In₃Li₂ (space group P4/mbm); r²SCAN; solar-weighted absorptance of a planar surface 16 %; plasmonic FOM (−Re ε/Im ε) at 300 nm 3.05; reflectivity at 300 nm 82 %; T_vis (daylight, 10 nm thick film) 18 %; absolute reflectance anisotropy between polarizations at 300 nm 1 points
Ti6Si2B (space group P-62m); r2SCAN+rVV10; solar-weighted absorptance of a planar surface 45 %; plasmonic FOM (−Re ε/Im ε) at 633 nm 0.32; reflectivity at 633 nm 61 %
BaGe2 (space group P6/mmm); r²SCAN; solar-weighted absorptance of a planar surface 47 %; plasmonic FOM (−Re ε/Im ε) at 633 nm 0.00; reflectivity at 633 nm 34 %; T_vis (daylight, 10 nm thick film) 35 %; absolute reflectance anisotropy between polarizations at 633 nm 28 points; middle principal plasma frequency normalised by the highest 1
GaMg₂Zn₃ (space group P6₃/mmc); r²SCAN; solar-weighted absorptance of a planar surface 21 %; plasmonic FOM (−Re ε/Im ε) at 300 nm 2.70; reflectivity at 300 nm 83 %; T_vis (daylight, 10 nm thick film) 10 %; absolute reflectance anisotropy between polarizations at 300 nm 3 points
Se₃SrTe₃Y₂ (space group Pmmn); r2SCAN+rVV10; solar-weighted absorptance of a planar surface 46 %; plasmonic FOM (−Re ε/Im ε) at 1064 nm 4.31; reflectivity at 1064 nm 71 %; T_vis (daylight, 10 nm thick film) 76 %; absolute reflectance anisotropy between polarizations at 1064 nm 68 points; middle principal plasma frequency normalised by the highest 0.96
BaCdHg₂Zn (space group P4/nmm); r²SCAN; solar-weighted absorptance of a planar surface 37 %; plasmonic FOM (−Re ε/Im ε) at 532 nm 0.38; reflectivity at 532 nm 59 %; T_vis (daylight, 10 nm thick film) 27 %
B₄HfTa (space group Immm); r²SCAN; solar-weighted absorptance of a planar surface 33 %; plasmonic FOM (−Re ε/Im ε) at 633 nm 0.51; reflectivity at 633 nm 61 %; absolute reflectance anisotropy between polarizations at 633 nm 5 points; middle principal plasma frequency normalised by the highest 0.96
ZrReBe (space group Pnma); r²SCAN; solar-weighted absorptance of a planar surface 41 %; plasmonic FOM (−Re ε/Im ε) at 450 nm 0.09; reflectivity at 450 nm 54 %; absolute reflectance anisotropy between polarizations at 450 nm 11 points
Be₂P₂Sc (space group P3̄m1); r²SCAN; solar-weighted absorptance of a planar surface 56 %; plasmonic FOM (−Re ε/Im ε) at 633 nm 0.00; reflectivity at 633 nm 32 %; T_vis (daylight, 10 nm thick film) 42 %; absolute reflectance anisotropy between polarizations at 633 nm 17 points; color coordinate difference a* − b* 6
SrPtSn (space group Pnma); r²SCAN; solar-weighted absorptance of a planar surface 45 %; plasmonic FOM (−Re ε/Im ε) at 633 nm 0.26; reflectivity at 633 nm 51 %; T_vis (daylight, 10 nm thick film) 42 %; absolute reflectance anisotropy between polarizations at 633 nm 14 points; average interband ε2 from 800 to 2500 nm 34.6
In₂KNa₄ (space group Pmmn); r2SCAN+rVV10; solar-weighted absorptance of a planar surface 40 %; plasmonic FOM (−Re ε/Im ε) at 633 nm 0.38; reflectivity at 633 nm 57 %; T_vis (daylight, 10 nm thick film) 37 %; absolute reflectance anisotropy between polarizations at 633 nm 20 points; middle principal plasma frequency normalised by the highest 0.81
Al₃CTh (space group Cmcm); r²SCAN; solar-weighted absorptance of a planar surface 35 %; plasmonic FOM (−Re ε/Im ε) at 532 nm 0.28; reflectivity at 532 nm 61 %; T_vis (daylight, 10 nm thick film) 20 %; absolute reflectance anisotropy between polarizations at 532 nm 14 points; middle principal plasma frequency normalised by the highest 0.89
W4CrSiB2 (space group I4/mcm); r²SCAN; solar-weighted absorptance of a planar surface 37 %; plasmonic FOM (−Re ε/Im ε) at 633 nm 0.31; reflectivity at 633 nm 60 %; T_vis (daylight, 10 nm thick film) 27 %; absolute reflectance anisotropy between polarizations at 633 nm 2 points; middle principal plasma frequency normalised by the highest 0.96
Al₂Pt₂Sr (space group I4/mmm); r²SCAN; solar-weighted absorptance of a planar surface 28 %; plasmonic FOM (−Re ε/Im ε) at 633 nm 1.47; reflectivity at 633 nm 73 %; T_vis (daylight, 10 nm thick film) 49 %; absolute reflectance anisotropy between polarizations at 633 nm 12 points
shandite-type Pb₂Pd₃S₂; r2SCAN+rVV10; solar-weighted absorptance of a planar surface 49 %; plasmonic FOM (−Re ε/Im ε) at 1064 nm 0.00; reflectivity at 1064 nm 53 %; T_vis (daylight, 10 nm thick film) 28 %; absolute reflectance anisotropy between polarizations at 1064 nm 9 points; middle principal plasma frequency normalised by the highest 0.82
Hg₃Li₂Na₃ (space group P6₃/mcm); r²SCAN; solar-weighted absorptance of a planar surface 19 %; plasmonic FOM (−Re ε/Im ε) at 633 nm 1.79; reflectivity at 633 nm 79 %; T_vis (daylight, 10 nm thick film) 44 %; absolute reflectance anisotropy between polarizations at 633 nm 13 points; middle principal plasma frequency normalised by the highest 0.73
OsPTi (space group P6̄2m); r²SCAN; solar-weighted absorptance of a planar surface 46 %; plasmonic FOM (−Re ε/Im ε) at 633 nm 0.00; reflectivity at 633 nm 52 %; T_vis (daylight, 10 nm thick film) 18 %; absolute reflectance anisotropy between polarizations at 633 nm 3 points
BaBiPo3 (space group P4/nmm); r²SCAN; solar-weighted absorptance of a planar surface 35 %; plasmonic FOM (−Re ε/Im ε) at 633 nm 0.32; reflectivity at 633 nm 68 %; T_vis (daylight, 10 nm thick film) 51 %
Ag₄Te₄Tl (space group C2/m); r2SCAN+rVV10; solar-weighted absorptance of a planar surface 53 %; plasmonic FOM (−Re ε/Im ε) at 633 nm 0.00; reflectivity at 633 nm 49 %; T_vis (daylight, 10 nm thick film) 48 %; absolute reflectance anisotropy between polarizations at 633 nm 36 points
Co₂IY₂ (space group P6₃/mmc); r2SCAN+rVV10; solar-weighted absorptance of a planar surface 56 %; plasmonic FOM (−Re ε/Im ε) at 633 nm 0.00; reflectivity at 633 nm 42 %; T_vis (daylight, 10 nm thick film) 34 %; absolute reflectance anisotropy between polarizations at 633 nm 10 points
Hf2Zr2S3 (space group P-3m1), wavelength: 633, thickness: 10; r²SCAN; solar-weighted absorptance of a planar surface 50 %; daylight transmission through a film of thickness 10 nm 22 %; spectral bandwidth of optical hyperbolicity 0.00 eV
SiYZn (space group P6̄m2); r2SCAN+rVV10; solar-weighted absorptance of a planar surface 53 %; plasmonic FOM (−Re ε/Im ε) at 633 nm 0.00; reflectivity at 633 nm 50 %; T_vis (daylight, 10 nm thick film) 30 %; absolute reflectance anisotropy between polarizations at 633 nm 22 points
Zr5Te4 (space group I4/m); r²SCAN; solar-weighted absorptance of a planar surface 50 %; plasmonic FOM (−Re ε/Im ε) at 800 nm 0.18; reflectivity at 800 nm 55 %; T_vis (daylight, 10 nm thick film) 41 %
SSe₂Zr₂ (space group C2/m); r²SCAN; solar-weighted absorptance of a planar surface 55 %; plasmonic FOM (−Re ε/Im ε) at 633 nm 0.00; reflectivity at 633 nm 30 %; daylight transmission through a film of thickness 10 nm 65 %